ScYS2Br2 (space group Pmm2) | r2SCAN+rVV10 | in-plane electron effective mass 1.4 m_0 | electron DOS mass m_de 2.3 m_0 | N_c at room temperature 9e+19 per cm³ | gap to the next-higher conduction band 0.41 eV | hole effective mass m_h* 0.83 m_0 | hole effective mass parallel to the layers 0.58 m_0
Np3YLi4Se8 (space group R-3m) | r2SCAN meta-GGA | average electron effective mass 0.47 m_0
Fe2Na4O5 (space group P21/c) | r2SCAN+U | hole effective mass along the b axis 2.4 m_0 | effective hole mass along a direction tilted 14° from the c axis 6.6 m_0 | hole effective mass at 14° from the a* axis 22 m_0
PtCoP (space group F-43m) | r2SCAN meta-GGA | average Bader charge of Co 0.44 e | average Bader charge of Pt -0.45 e | average Bader charge of P 0.01 e
RbPN2 (space group C2/c) | HSE06 hybrid DFT | calculated smallest direct band-gap energy E_g,dir 4.64 eV | bandgap calculated with spin–orbit coupling (SOC) 4.64 eV
Tl4NaK3Br8 (space group R-3m) | r2SCAN+rVV10 | energy above the ground-state hull 30 meV per atom | crystal binding energy relative to isolated atoms 2.99 eV/atom | crystallographic density D_x 4.82 g/cm^3 | formation energy with SOC -1.370 eV/atom
Ni2CuZn (space group P4/mmm) | r2SCAN meta-GGA | Ni 3d projected DOS at the Fermi level (states/eV per Ni atom) 0.28 | Cu 3d projected DOS at the Fermi level (states/eV per Cu atom) 0.13 | Zn 3d projected DOS at the Fermi level (states/eV per Zn atom) 0.008
PtRuLa4 (space group C2/c) | r2SCAN meta-GGA | mean interband ε″ (800–2500 nm) 30